Calculated properties

Within B2GP-PLYP-D3(BJ)//ωB97X-D3(BJ), ion-pair production in the gas phase (e + Co(CO)(NO) → Co(CO)⁺ + NO⁻ + e) (remark: not checked against measurements) is found to have a thermodynamic energy threshold E_thr at 0 K of 8.51 eV. the gas-phase dissociative ionization e⁻ + CuCl(NCMe) → Cu(NCMe)⁺ + Cl + 2 e⁻ (NCMe: acetonitrile) was studied in PBE0-D3(BJ)//ωB97X-D3(BJ) (remark: not checked against measurements), where its thermodynamic energy threshold E_thr at 0 K equals 10.62 eV. the gas-phase ion-pair formation e⁻ + BCl2(OEt) → BCl2⁻ + OEt⁺ (rearranged) + e⁻ was studied in CCSD(T)//ωB97X-D3(BJ) (remark: not checked against measurements), where its thermodynamic energy threshold E_thr at 0 K equals 10.75 eV. Within CCSD(T)//ωB97X-D3(BJ), the gas-phase dissociative electron attachment e⁻ + Si(NH2)4 → Si(NH2)3⁻ + NH2 (remark: not checked against measurements) is found to have a thermodynamic energy threshold E_thr at 0 K of 4.08 eV. the appearance of Br⁺ from gaseous IrCl2Br under electron impact (co-products: IrCl2 + 2 e⁻) was studied in PBE0-D3(BJ)//ωB97X-D3(BJ) (remark: not checked against measurements), where its thermodynamic energy threshold E_thr at 0 K equals 13.88 eV. Within PBE0-D3(BJ)//ωB97X-D3(BJ), the gas-phase dissociative ionization e⁻ + iPrCp → C5H4 (SMILES [C]1C=CC=C1) + iPr⁺ + 2 e⁻ (parent molecule: isopropylcyclopentadienyl radical) (remark: not checked against measurements) is found to have a thermodynamic energy threshold E_thr at 0 K of 11.59 eV. Within PBE0-D3(BJ)//ωB97X-D3(BJ), the gas-phase dissociative ionization e⁻ + SbOBr2 → SbOBr + Br⁺ + 2 e⁻ (remark: not checked against measurements) is found to have a thermodynamic energy threshold E_thr at 0 K of 13.15 eV. dissociative ionization of gas-phase NbCl5(NH3) by electron impact to give NbCl4(NH3)⁺ + Cl + 2e⁻ was studied in r²SCAN-D4//ωB97X-D3(BJ) (remark: not checked against measurements), where its thermodynamic energy threshold E_thr at 0 K equals 10.33 eV. Within ωB97M-V//ωB97X-D3(BJ), the gas-phase dissociative ionization e⁻ + Sn(vinyl)2 → Sn(vinyl) + C2H3⁺ + 2 e⁻ (remark: not checked against measurements) is found to have a thermodynamic energy threshold E_thr at 0 K of 11.25 eV. Within r²SCAN-D4//ωB97X-D3(BJ), the gas-phase dissociative ionization e⁻ + SiCl2(NMe2) → SiCl2 + NMe2⁺ + 2 e⁻ (remark: not checked against measurements; a ground state's spin is unsure; the ion is taken intact, though it has a lower isomer) is found to have a thermodynamic energy threshold E_thr at 0 K of 10.94 eV. Within PBE0-D3(BJ)//ωB97X-D3(BJ), the gas-phase dissociative ionization e⁻ + Si(iBu)Cl2 → Si(iBu)Cl + Cl⁺ + 2 e⁻ (remark: not checked against measurements) is found to have a thermodynamic energy threshold E_thr at 0 K of 16.55 eV. the gas-phase dissociative ionization e⁻ + PbMe2 → PbMe⁺ + CH3 + 2 e⁻ was studied in r²SCAN-D4//ωB97X-D3(BJ) (remark: not checked against measurements), where its thermodynamic energy threshold E_thr at 0 K equals 8.54 eV. the gas-phase dissociative electron attachment e⁻ + ZrCpMe2 → ZrMe2⁻ + Cp was studied in CCSD(T)//ωB97X-D3(BJ) (remark: not checked against measurements), where its thermodynamic energy threshold E_thr at 0 K equals 3.86 eV. Within PBE0-D3(BJ)//ωB97X-D3(BJ), the gas-phase ion-pair formation e⁻ + GaMe(SiMe3) → GaMe⁺ + SiMe3⁻ + e⁻ (remark: not checked against measurements) is found to have a thermodynamic energy threshold E_thr at 0 K of 8.29 eV. Within ωB97M-V//ωB97X-D3(BJ), the gas-phase dissociative electron attachment e⁻ + WF5(OEt) → WF4(OEt) + F⁻ (remark: not checked against measurements) is found to have a thermodynamic energy threshold E_thr at 0 K of 1.52 eV. the gas-phase ion-pair formation e⁻ + Nb(NtBu)Br3 → NbBr3⁻ + NtBu⁺ (rearranged) + e⁻ was studied in ωB97M-V//ωB97X-D3(BJ) (remark: not checked against measurements; the double hybrid and the other functionals disagree), where its thermodynamic energy threshold E_thr at 0 K equals 9.09 eV. the gas-phase dissociative electron attachment e⁻ + AlMe2Et → AlMeEt + CH3⁻ was studied in ωB97M-V//ωB97X-D3(BJ) (remark: not checked against measurements), where its thermodynamic energy threshold E_thr at 0 K equals 3.56 eV. Within CCSD(T)//ωB97X-D3(BJ), the electron-attachment-induced cleavage of vapor-phase MoO2Cl(OH) into neutral MoOCl(OH) and the atomic oxygen anion (remark: not checked against measurements; some of this molecule's thresholds have a large triples correction) is found to have a thermodynamic energy threshold E_thr at 0 K of 4.98 eV. Within r²SCAN-D4//ωB97X-D3(BJ), the OH⁺ + PtO + 2e⁻ fragmentation channel of gas-phase PtO(OH) under electron impact (remark: not checked against measurements) is found to have a thermodynamic energy threshold E_thr at 0 K of 16.53 eV. the gas-phase dissociative ionization e⁻ + TaH2 → TaH + H⁺ + 2 e⁻ was studied in CCSD(T)//ωB97X-D3(BJ) (remark: not checked against measurements; a ground state's spin is unsure), where its thermodynamic energy threshold E_thr at 0 K equals 16.29 eV. Within PBE0-D3(BJ)//ωB97X-D3(BJ), gas-phase dissociative attachment (e + Se(NH2)2 → NH2⁻ + Se(NH2)) (remark: not checked against measurements) is found to have a thermodynamic energy threshold E_thr at 0 K of 1.72 eV. Within PBE0-D3(BJ)//ωB97X-D3(BJ), the electron-attachment-induced cleavage of vapor-phase MoHF5 into neutral MoHF4 and the atomic fluorine anion (remark: not checked against measurements) is found to have a thermodynamic energy threshold E_thr at 0 K of 0.12 eV. Within B2GP-PLYP-D3(BJ)//ωB97X-D3(BJ), H⁻ formation from gaseous HCOCl by electron-induced ion-pair dissociation, leaving ClCO⁺ (remark: not checked against measurements) is found to have a thermodynamic energy threshold E_thr at 0 K of 11.57 eV. the electron-impact fragmentation of W(CO)4 gas into the anion W(CO)3⁻ and the cation CO⁺ was studied in r²SCAN-D4//ωB97X-D3(BJ) (remark: not checked against measurements), where its thermodynamic energy threshold E_thr at 0 K equals 14.05 eV. the gas-phase DEA channel CHF2CF2CH2F + e⁻ → CHF2CFCH2F⁻ (as loosely bound fragments) + F (parent molecule: 1,1,2,2,3-pentafluoropropane) was studied in CCSD(T)//ωB97X-D3(BJ) (remark: not checked against measurements), where its thermodynamic energy threshold E_thr at 0 K equals 2.29 eV. the gas-phase dissociative electron attachment e⁻ + SnH3Ph → SnH3 + Ph⁻ was studied in B2GP-PLYP-D3(BJ)//ωB97X-D3(BJ) (remark: not checked against measurements), where its thermodynamic energy threshold E_thr at 0 K equals 2.33 eV. Within CCSD(T)//ωB97X-D3(BJ), H⁻ formation from gaseous AsH2I by electron-induced ion-pair dissociation, leaving AsHI⁺ (remark: not checked against measurements) is found to have a thermodynamic energy threshold E_thr at 0 K of 10.62 eV. Within r²SCAN-D4//ωB97X-D3(BJ), the gas-phase dissociative electron attachment e⁻ + HfCpF3 → HfCpF2 + F⁻ (remark: not checked against measurements) is found to have a thermodynamic energy threshold E_thr at 0 K of 3.44 eV. the gas-phase dissociative electron attachment e⁻ + GaMe(NH2)2 → GaMe(NH2) + NH2⁻ was studied in PBE0-D3(BJ)//ωB97X-D3(BJ) (remark: not checked against measurements), where its thermodynamic energy threshold E_thr at 0 K equals 3.20 eV. Within PBE0-D3(BJ)//ωB97X-D3(BJ), the C2H5⁺ + CF3 + 2e⁻ fragmentation channel of gas-phase CF3CH2CH3 under electron impact (parent molecule: 1,1,1-trifluoropropane) is found to have a thermodynamic energy threshold E_thr at 0 K of 12.28 eV. Within r²SCAN-D4//ωB97X-D3(BJ), the gas-phase dissociative electron attachment e⁻ + aniline → Ph + NH2⁻ (remark: not checked against measurements) is found to have a thermodynamic energy threshold E_thr at 0 K of 3.64 eV. the gas-phase dissociative ionization e⁻ + GeCl2(OEt) → GeCl2 + OEt⁺ (rearranged) + 2 e⁻ was studied in B2GP-PLYP-D3(BJ)//ωB97X-D3(BJ) (remark: not checked against measurements), where its thermodynamic energy threshold E_thr at 0 K equals 8.05 eV.